ordered ZrNCl$_{0.5}$Br$_{0.5}$ [#160], atomically thin sheet, 3 layers by r²SCAN (remark: doubtful) → electron affinity 5.29 eV